DFT results

Q: What does r²SCAN give for a Hg substitutional on In (site 1 of 2) in CsInBr3 (I4/mmm) (1 in 6)?
A: The calculated gap between the highest occupied and lowest unoccupied levels is 0.000 eV.

Task: estimate the LDA result for an Al substitutional on Cd (next to 3 S and 1 Se) in Cd6S4SeTe (R3) (1 in 12).
Answer: calculated max. energy gap near EF 0.377 eV and calculated gap between the highest occupied and lowest unoccupied levels 0.000 eV

Q: What does MS-PBEl give for a Nb substitutional on Zn in stannite-type Cu2ZnSiTe4 (1 in 4) (remark: doubtful: it includes the strain energy of another functional's geometry)?
A: The substitutional energy is 2.01 eV.

Task: estimate the r²SCAN result for a neutral vacant N site (next to 3 Hf, 1 Nb and 2 Ti) in Hf2TiNbN4 (I-4m2) (32-atom cell, from the pure elements) (remark: doubtful).
Answer: defect formation energy 2.95 eV

Q: What does BEEF-vdW give for a (101)-oriented film of BaMgAu (about 12 Å thick (on the ordered crystal's own axes))?
A: The mean density of states in a window of roughly ±0.2 eV centred on EF is 0.764 states/eV per atom.

Q: What does r²SCAN+D3(BJ)-ATM+SOC give for a neutral Ru vacancy (next to 4 Al, 1 Nb and 3 Ti) in Ti2NbRu6Al3 (C2/m) (24-atom cell)?
A: The mean density of states in a window of roughly ±0.4 eV centred on EF is 0.588 states/eV per atom.

Q: What does OFR2 give for a Ge substitutional on Si (site 1 of 2) in TaSiC2 (Cm) (1 in 12) (remark: doubtful: it includes the strain energy of another functional's geometry)?
A: The substitutional energy is 1.30 eV.

Q: What does MVS give for the (10-11) surface of Ta7Rh6 (R-3m) (13.3 Å film)?
A: The mean density of states in a window of roughly ±0.2 eV centred on EF is 0.959 states/eV per atom.

Task: estimate the SevenNet-l3i5 (machine-learned potential) result for YScPd4Cu2 (Cmmm).
Answer: energy of mixing ΔE_mix (reference states: ScPd2Cu and YPd2Cu, both in space group I4/mmm) 7.012 meV atom⁻¹

Q: What does r²SCAN+D3(BJ) give for a 2D form of Ge3AsP2 (C2/m) (2 layers)?
A: The average nearest-neighbor distance is 2.353 Å, the separation of the outermost nuclei along the surface normal is 11.57 Å and the mean interlayer d-spacing is 6.758 Å.

Q: What does MVS give for a 2D form of WMoSeTe3 (Pmn21) (1 layer) (remark: doubtful)?
A: The E_vac − E_VBM is 5.38 eV.

Task: estimate the r²SCAN result for a neutral vacant Sr site in SrIrNiZn (R3m) (32-atom cell).
Answer: mean radial displacement of the defect's first coordination shell (positive outward) -0.045 Å and maximum atomic displacement in the host lattice 1.028 Å

Task: estimate the GGA-PBEsol result for the (11-20) face of FeCN2 (P63/mmc) (7.6 Å film) (remark: not the ground state).
Answer: calculated bandgap 0.00 eV

Task: estimate the HSE12 result for a Hf substitutional on Ti in Ti2Co3Ni (R-3m) (1 in 8).
Answer: spin polarisation in the vicinity of the Fermi level -12.68 %, cell spin magnetic moment 9.741 Bohr magnetons and maximum spin magnetic moment on a single atom 2.000 Bohr magnetons

Q: What does r²SCAN+SOC give for Ir2Ga (P2/m)?
A: The mean density of states in a window of roughly ±0.4 eV centred on EF is 0.547 states/eV per atom.

Q: What does GGA-PBEsol give for Ta substituting for Ti (site 2 of 2) in Ti4GaC2As (P-6m2) (1 in 16)?
A: The mean density of states in a window of roughly ±0.4 eV centred on EF is 0.469 states/eV per atom.